[transition-state theory on r²SCAN+rVV10] native oxide of tungsten, modeled as amorphous WO3 with 4.1 OH per nm², reaction O-H* + MoO2Cl2 → O-MoO2Cl* + HCl at a full inhibitor layer of bis(dimethylamino)dimethylsilane (bound by SiMe2(NMe2)2 + 2 H* → SiC4H13N* + C2H7N; 2.0 per nm²), less one molecule per cell,, lateral cell area 1.46 nm², under 10 Pa of gas (remark: not checked against measurements; one patch of a glass that a learned potential made; with estimated vibrations): EA (Arrhenius) for volatile product desorption at 400 °C = 0.46 eV, log10 of the pre-exponential of the product desorption step in s⁻¹ at 400 °C = 15.7, log10 of the desorption rate constant of the gaseous product in s⁻¹ at 400 °C = 12.3
[r²SCAN+rVV10] SiCl4 on GaN(10-10) with full NH2 coverage of the top Ga atoms and full H coverage of the top N atoms (one per atom), adsorbed as the whole molecule, 1.01 per square nanometre (remark: at best metastable, as a reacted form is lower in r2SCAN+rVV10): shortest bond from adsorbate Si to surface N = 1.95 Å, minimum H-bond length, surface N-H···Cl (H···acceptor distance) = 2.46 Å, maximum change in Si–Cl bond length upon adsorption = 0.248 Å
[transition-state theory on optB88-vdW//r²SCAN+rVV10] bare W(110), tetrakis(dimethylamido)molybdenum adsorbed on a full inhibitor layer of acetic acid (bound by AcOH → C2H3O2* + ½ H2; 7.4 per nm²), 1.48 nm² cell (remark: not checked against measurements; with estimated vibrations): log10 of the molecular desorption rate constant in s⁻¹ at 150 °C = 11.4, log10 of the molecular desorption rate constant in s⁻¹ at 250 °C = 12.8
[rev-vdW-DF2 on r²SCAN+rVV10 geometries] single HF molecule on freestanding graphene with a pore formed by removing one six-carbon ring and substituting N for the 6 edge atoms (remark: r2SCAN+rVV10 missed its lab check on the few such cases measured): energy of the physisorbed state relative to the separated adsorbate and surface = -0.530 eV
[r²SCAN+rVV10] amorphous Si3N4 with 4.3 × 10¹⁴ F/cm² and 4.3 × 10¹⁴ NH/cm², etch step (*N)SiF3 + COF2(g) → *N(COF) + SiF4(g) (COF2 breaking the last Si-N back bond; once the site has reacted with 2 HF), initial coordination shell of the reacting Si: 3 F at 1.57, 1.58 and 1.58 Å plus 1 N at 1.67 Å, scissile bond 1.67 Å, supercell area 1.16 nm² (remark: not checked against measurements; its edge-sharing tetrahedra may be unusually reactive; one patch of a glass that a learned potential made; one site of one small amorphous model; the surface is metastable, as it has a lower form): E(separated products) − E(separated reactants) = -0.93 eV, adsorbed product complex energy with respect to the isolated reactants = -1.36 eV, desorption energy of the gas-phase product = 0.43 eV
[rev-vdW-DF2] Al(C2H7N)H3 in the solid state (where C2H7N has the SMILES string CNC), crystalline molecular solid, P21/c symmetry, primitive-cell Z = 4 (remark: this method missed its lab check on differences between like compounds; this functional's sublimation energies depend on the pseudopotentials): sublimation energy at 0 K without ZPE = 91.7 kJ mol⁻¹, molar enthalpy of sublimation at T = 298 K = 85.7 kJ mol⁻¹, negative of the intermolecular lattice energy = 98.8 kJ mol⁻¹, monomer relaxation energy E(optimized) − E(crystal geometry) = -7.2 kJ mol⁻¹
[r2SCAN] a regular Si-Si bond with added H and OH near the interface of nitrided SiO2 on Si(001), 1.2 Å into the Si from interface 1 (remark: one site in one model; this method missed its lab check): Si-H bond length, charge state 0 = 1.520 Å, harmonic Si-H stretch wavenumber, charge state 0 = 1954 1/cm, anharmonic ν(Si-H), q = 0 = 1884 1/cm, harmonic Si–²H stretching frequency, charge state 0 = 1406 1/cm, anharmonic ν(Si-D), q = 0 = 1368 1/cm
[ωB97M-V//ωB97X-D3(BJ)] gaseous IrCp(PH3), name: (cyclopentadienyl)(phosphine)iridium: 2S+1 (ground state) = 3
[HSE06 on r²SCAN geometries] a-InGaZnO (In:Ga:Zn = 2:3:1), O atom (neighbours Ga at 1.86 Å (which has 4 O), Ga at 1.91 Å (4 O), Ga at 1.94 Å (3 O); 2.65 Å from the defect) at an O vacancy (charge +1; the missing O was bonded to 2 In and 1 Ga; nearest metals Ga at 1.8 Å, In at 2.5 Å, In at 2.5 Å, Zn at 2.9 Å and Ga at 3.0 Å) (remark: not checked against measurements; a learned potential made the glass; it may ionize in a larger cell; this form is never the stable one in HSE06): oxygen-17 isotropic hyperfine coupling (HFC) = -79.9 MHz, smallest-magnitude principal component of the oxygen-17 hyperfine interaction = -71.3 MHz, principal value of A(¹⁷O) with the second-largest magnitude = -71.9 MHz, ¹⁷O HFC tensor principal value of greatest magnitude = -96.5 MHz
[HSE06 on r²SCAN geometries] Zr-substituted ZnO (P63mc, Zn-site dopant fraction 2.08%, dopant density 8.8×10²⁰ cm⁻³), periodic charge-neutral doping, pristine r2SCAN lattice constants, SOC not included (remark: not checked against measurements): impurity potential seen by electrons 1.05 eV from EC at a crystal momentum transfer of 0.60 Å⁻¹ (rms matrix element × V_cell) = 28 eV Å³
[r²SCAN+rVV10] one Ag atom on free-standing pristine monolayer h-BN, at 6% biaxial tension, where it lands (remark: this method missed its lab check): normal distance to the central plane of the 2D layer = 2.58 Å
[HSE06] zirconium occupying one nitrogen site in a single layer of β-ZrNCl in vacuum (remark: a shallow level, mostly set by the cell's size; depends on the cell's size; the same atoms are lower as another defect; such values missed their lab check): (+/0) thermodynamic transition level above the valence band edge = 2.50 eV, (+/0) thermodynamic transition level below the conduction band edge = 0.39 eV, (+1/0) transition level referenced to vacuum = -4.93 eV
[r²SCAN+rVV10] SnCl4 adsorbed on α-quartz SiO2(0001) with 9.7 geminal silanols per nm², coverage 0.70 per nm², intact: shortest bond from adsorbate Sn to surface O = 2.37 Å, minimum H-bond length, surface O-H···Cl (H···acceptor distance) = 2.40 Å, maximum change in Sn–Cl bond length upon adsorption = 0.046 Å
[LDA] tetragonal (P42/nmc) Hf0.5Zr0.5O2 with Ce on 6.25% of the cation sites, clamped to the polar phase's (111) plane at +2% biaxial strain, in its own lowest orientation, one quasi-random Hf15Zr15Ce2O64 cell (remark: not checked against measurements; the tetragonal cell is distorted, and is tetragonal only on average): one third of the trace of the optical dielectric tensor = 5.49
[HSE06] Zr5Sn3C (space group P63/mcm, no. 193), relaxed using the r2SCAN functional: Fermi velocity averaged over the Fermi surface = 3.59 ×10⁵ m/s
[rev-vdW-DF2//r²SCAN+rVV10] clean TiN(100), reaction [C4H4N]* + MoO2Cl2 → Cl* + [C4H4N]MoO2Cl* at a full inhibitor layer of pyrrole (bound by pyrrole → C4H4N* + ½ H2; 3.9 per nm²), in-plane cell area 1.78 nm² (remark: not checked against measurements; its electronic state is in doubt; other bonds change too): ΔETS (vs. separated reactants) = -0.99 eV, activation barrier relative to the adsorbed state = 0.63 eV